Simulation summary

At the DFT-r2SCAN level, K diffusion by exchange with a vacancy in MoP (space group P-6m2) (Mo-site substitutional–vacancy pair, vacancy also on the Mo site) (remark: a structure wasn't relaxed in its final electronic state) shows a Bader charge on K at the saddle point of 0.57 e, a magnetic moment of K at the transition state of 0.01 μB, a saddle-point relaxation volume of 18.7 Å^3, a shortest K-P interatomic distance at the saddle point of 2.59 Å and a shortest K-Mo interatomic distance at the saddle point of 3.17 Å.

At the DFT-r2SCAN level, the substitutional-interstitial Mn-N pair (Mn on the Mo site) in Mo (space group Im-3m) (cell with 108 lattice sites, defect–defect distance 3.52 Å, 2 bridging host atoms, N 6-fold coordinated to Mo) (remark: the functionals find different magnetic states; this functional magnetizes the host in some of these cells, perhaps spuriously) shows a Mn site moment, m(Mn) of 3.52 μB and a N site moment, m(N) of 0.01 μB.

At the DFT-r2SCAN level, an O atom (bonded to 2 Ga and 1 Zn; 2.47 Å from the defect) at an O vacancy holding one H (charge -1; as H on metal; the missing O was bonded to 2 Ga and 1 Zn; nearest metals Ga at 1.6 Å, Ga at 1.6 Å, Zn at 2.3 Å, Ga at 2.9 Å and Ga at 3.1 Å) in amorphous ternary oxide containing gallium and zinc in a mole ratio of 5 to 1 (remark: such values missed their lab check; a learned potential made the glass; metals trap two of the electrons) shows a ¹⁷O quadrupole coupling constant (C_Q) of 5.65 MHz and an electric-field-gradient (EFG) asymmetry η of 0.36.

According to r2SCAN on HSE06 geometries, the point defect Pd(Al) in AlN (charge -1, spin 1, about Cs symmetry, nucleus: Pd with 4 N at 2.13 to 2.16 Å, part of the defect and with the most spin) (remark: transition-metal guests' couplings missed their lab check; the orbital term is left out, and may be large) has a Fermi contact hyperfine coupling of ¹⁰⁵Pd of 69.4 MHz and a ¹⁰⁵Pd axial hyperfine constant b (with A∥ = a + 2b) of -9.66 MHz.

According to B3LYP-D4/C-PCM, the intermediate in the aqueous cleavage of the Si-N bond of Si(NH2)2(OH)-NHSiH3 (a cluster model of silicon nitride) by OH⁻ (2 further explicit waters, etchant at 1 mol/L, associative path; at this point: adduct) has a Si–N(leaving group) distance of 1.765 Å.

At the harmonic transition-state theory on RPBE//rev-vdW-DF2 level, CoF* → Co* + F* on CoSi2(110) (Co/Si termination) shows a 200 °C forward rate constant, log10(k/s⁻¹) of 2.8, a 300 °C forward rate constant, log10(k/s⁻¹) of 4.4, a 400 °C forward rate constant, log10(k/s⁻¹) of 5.5 and a 300 °C reverse rate constant per site at unit coverages, log10(k/s⁻¹) of -12.8.

According to PBEsol ΔSCF on r2SCAN+rVV10 geometries, an N atom (bonded to 2 C and Si, and to Ge of the surface; one of 2 alike) of intact adsorbed SiH(NMe2)3 on bare Ge(100) slab with p(2×2) dimer buckling (adsorption density 0.78 nm⁻²) (remark: not checked against measurements) has a ΔBE(N 1s) vs. N bonded to 2 C and Si in SiH(NMe2)3(g) of 1.19 eV.

According to DFT-PBEsol, AsIn (space group F-43m) (tensile loading in the [211] direction, uniaxial stress state) has a Cauchy stress at 25% tensile strain of 9.68 GPa.

At the DFT-HSE06 level, the point defect Si(i) in Al3InP4 (space group P-43m) (ordered phase of the alloy) (remark: a lower state may be missing; the guest may have taken a host atom's site; a further charge may be stable; this method missed its lab check) shows a highest stable defect charge state of 4 e.

At the r2SCAN with HSE06 band edges level, Rh on Ca's site in CaF2 (space group Fm-3m) (in the growth that favours it most, with chemical potentials relative to the elements of 0 eV for Rh and -7.88 eV for Ca) (remark: an unsure finite-size correction; not checked against measurements) shows a defect formation energy of the +3 charge state for E_F at the valence band edge of -5.46 eV, a defect formation energy of the -3 charge state for E_F at the valence band edge of 23.64 eV, a defect formation energy of the -4 charge state for E_F at the valence band edge of 33.14 eV and a defect formation energy of the -5 charge state for E_F at the valence band edge of 42.42 eV.

At the LAK on r2SCAN geometries level, an H atom (neighbours Ga at 1.57 Å (which has 4 O); nearest O at 2.52 and 2.61 Å) at an O vacancy with one H 2.6 Å away (charge -1; as H on metal; the missing O was bonded to 1 In and 2 Ga; the metals nearest to the vacant site are Ga at 1.4 Å, In at 1.9 Å, Ga at 2.1 Å, Zn at 3.1 Å and Ga at 3.4 Å) in amorphous 1:4:1 indium-gallium-zinc oxide (remark: such values missed their lab check, which had only other elements; a learned potential made the glass; metals trap two of the electrons, and in HSE06 such forms are almost never as stable as charge +1) shows a ²H quadrupole coupling C_Q (eQV_zz/h) of 0.072 MHz and an electric-field-gradient (EFG) asymmetry η of 0.12.

At the HSE06 ΔSCF on r2SCAN+rVV10 geometries level, a C atom (bonded to H, C and S; one of 2 alike) of intact adsorbed thiophene on clean monoclinic HfO2(-111) slab (adsorption density 0.76 nm⁻²) (remark: not checked against measurements) shows a core-level C 1s binding-energy shift (relative to C bonded to H, C and S in gaseous thiophene) of -0.31 eV.